First-principles data

| Formula | Space group | Functional | Mean distance from Zr to its 2 nearest neighbours [Å] |
|---|---|---|---|
| HfZr2Ti3NiAl2 | Amm2 | DFT (PBEsol) | 2.568 |